With DFT (LDA), we obtain for a neutral vacancy on the cadmium sublattice (site 1 of 6) in Cd₆STe₅ (#156) (periodic cell with 36 atoms) (remark: doubtful: the moment doesn't fit the electron count, so bands are partly filled on this k-mesh) a total magnetization of the cell of 0.590 Bohr magnetons and a maximum spin magnetic moment on a single atom of 0.103 Bohr magnetons.
With AM05, we obtain for a neutral Ti vacancy (next to 6 C) in Ti4C3O (R-3m) (32-atom cell) a density of states N(E) averaged over approximately E_F ± 0.4 eV of 0.220 states/eV per atom.
With r2SCAN+SOC, we obtain for CaZn₂GaSi(100) (#119) (film thickness 6.0 Å) a theoretical band gap of 0.00 eV.
Calculations on a silver substitutional on palladium (site 1 of 5) in NbMnPd₁₄ (#123) (1 out of 28) with DFT-r2SCAN (remark: doubtful: it includes the strain energy of another functional's geometry) yield a substitutional energy of 0.00 eV.
With DFT (LDA), we obtain for Ca₅ZnO₆(010) (#12) (film thickness 10.0 Å) an electron affinity of 1.66 eV.
With PBEsol+D3(BJ), we obtain for the (001) surface of MgB2C2 (Pnnm) (9.7 Å film) an ionization potential (IP) of 5.10 eV.
With DFT-PBEsol, we obtain for BaMgAsH (#129) (remark: without LO-TO splitting) a highest phonon wavenumber at q = 0 (without LO–TO splitting) of 808 cm^-1.
Calculations on Ta₃WRu₂(101) (#123) (film thickness 12.0 Å) with PET-MAD-S 1.6 (machine-learned potential) yield a surface energy of 3.20 J m-2.
Calculations on an arsenic substitutional on phosphorus in skutterudite iridium triphosphide (#204) (1 out of 24) with TASK yield a theoretical maximum bandgap in the neighbourhood of the Fermi energy of 0.424 eV and a theoretical E_LUMO − E_HOMO of 0.424 eV.
Calculations on a sulfur substitutional on oxygen (3-fold site) in RbLiZnO₂ (#12) (dopant: S, 12.5%) with DFT-HSE06 yield a length of lattice vector a of 10.92 Å, a cell parameter along the b axis of 3.494 Å, a length of lattice vector c of 8.887 Å, an average nearest-neighbor distance at the 3-coordinate dopant site of 2.415 Å and a ΔV_atom/V_atom of 9.953 %.
With DFT-HSE06, we obtain for a neutral strontium-on-platinum antisite defect (4-fold site) in Sr₂Pt₄Si₃ (#5) (36-atom cell, chemical potentials of the pure elements) (remark: doubtful: it includes the strain energy of another functional's geometry) a formation energy of 2.38 eV.
Calculations on a copper substitutional on zinc (site 3 of 4) in ordered ZnS₀.₇₅Se₀.₂₅ (#160) (1 out of 16) with vdW-DF2 (remark: doubtful: it includes the strain energy of another functional's geometry) yield a substitutional energy of 1.90 eV.
With DFT-r2SCAN, we obtain for the (10-10) surface of MgLa3Zn4 (R-3m) (4.4 Å film) a mean nearest-neighbour (NN) spacing of 2.931 Å, a film thickness measured between the outermost atomic centers of 3.582 Å and a closest atom–atom distance of 2.807 Å.
With WC, we obtain for MnFe₂Ni₃ (#123) a density of states N(E) averaged over approximately E_F ± 0.4 eV of 0.995 states/eV per atom, a spin polarization near E_F of 5.35 % and a maximum spin magnetic moment on a single atom of 2.593 Bohr magnetons.
With PET-OMat-S (machine-learned potential), we obtain for the (100) surface of CaGa2SiN4 (I-42m) (7.4 Å film) a surface energy of 2.12 J m-2.
With MS-PBEl, we obtain for a tin substitutional on tantalum in L21 TaCo₂Al (1 out of 8) (remark: doubtful: it includes the strain energy of another functional's geometry) a substitutional energy of 1.34 eV.
With MS-B86bl, we obtain for ordered In₀.₇₅Al₀.₂₅Sb(112̄0) (#156) (film thickness 4.5 Å) (remark: doubtful: it includes the strain energy of another functional's geometry) a surface energy of 0.30 J m-2.
Calculations on Y₃PdAg₂(110) (#123) (film thickness 10.0 Å) with DFT-HSE06 yield a density of states N(E) averaged over approximately E_F ± 0.2 eV of 0.671 states/eV per atom.
Calculations on MgGa₂(0001) (#194) (film thickness 3.4 Å) with r2SCAN+SOC yield a density of states N(E) averaged over approximately E_F ± 0.2 eV of 1.313 states/eV per atom.
With HSE12s, we obtain for CaIrP(001) (#198) (film thickness 6.1 Å) (remark: doubtful: it includes the strain energy of another functional's geometry) a surface energy of 1.46 J m-2.
With DFT-r2SCAN, we obtain for VRh₄Pt₄(110) (#139) (film thickness 5.8 Å) a mean nearest-neighbour (NN) spacing of 2.608 Å, a film thickness measured between the outermost atomic centers of 3.640 Å and a closest atom–atom distance of 2.572 Å.
With HISS, we obtain for CoPd₃Ni₄(100) (#139) (film thickness 5.5 Å) (remark: doubtful: it includes the strain energy of another functional's geometry) a surface energy of 1.24 J m-2.
With vdW-DF2, we obtain for the (0001) surface of Na3Bi (P-3c1) (14.4 Å film) a work function of 3.18 eV.
With r2SCAN+D3(BJ), we obtain for a neutral Ta vacancy in Ta2W3C5 (Amm2) (30-atom cell) a density of states N(E) averaged over approximately E_F ± 0.4 eV of 0.414 states/eV per atom.